Simulation summary

At the r2SCAN level, CsK2O4Os [I-4m2, No. 119] shows an average Bader volume per Cs atom of 30.9 Å^3, an average Bader volume per K atom of 20.7 Å^3, an average Bader volume per Os atom of 21.1 Å^3 and an average Bader volume per O atom of 16.5 Å^3. At the r2SCAN level, Ni3RhTi4 [R-3m, No. 166] shows a principal EFG component Vzz at the Rh site of -3.17 ×10²¹ V/m² and an EFG asymmetry (Rh) of 0.00. According to r2SCAN, Fe2Ge7Sc3 [Cmmm, No. 65] has a principal EFG component Vzz at the Fe site of -0.86 ×10²¹ V/m² and an EFG asymmetry (Fe) of 0.46. At the r2SCAN level, Se2SnTi [R-3m, No. 166] shows a cell volume per atom of 24.2 Å^3/atom.